Formula & System & Theory & Remark & Result \\
\hline
non-crystalline HfO2 with 6.7 surface OH groups per square nanometer & reaction Si2H6 → SiH2(SiH3)* + H*, 1.19 nm² surface unit cell, gas-phase pressure of 10 Pa & transition-state theory on HSE06-D3(BJ)//r2SCAN+rVV10 & r2SCAN+rVV10 missed its lab check on sticking probabilities; a lower path may exist; one patch of a glass that a learned potential made; other bonds change too; the product can fall back, so it assumes a further step that takes 1 s; the saddle may be that of another motion; with estimated vibrations & log10 of the net rate per site in s⁻¹ at 150 °C, ignoring competing reactions -10.7; log10 of the net rate per site in s⁻¹ at 250 °C, ignoring competing reactions -11.3; log10 of the net rate per site in s⁻¹ at 350 °C, ignoring competing reactions -11.6; log10 of the net rate per site in s⁻¹ at 450 °C, ignoring competing reactions -11.9 \\
TiN (100), bare & reaction Mo(CO)6 → Mo(CO)5* + CO* at a full inhibitor layer of thiophene (bound by thiophene → C4H3S* + ½ H2; 3.9 per nm²), less one molecule per cell,, A = 1.78 nm² per cell & optB88-vdW//r2SCAN+rVV10 & not checked against measurements; the inhibitors move aside, over an unknown barrier & apparent barrier (transition state vs. separated reactants) -0.10 eV; activation energy from the adsorbed state 1.04 eV; ΔETS, inhibited minus uninhibited surface, each at its best site 0.72 eV \\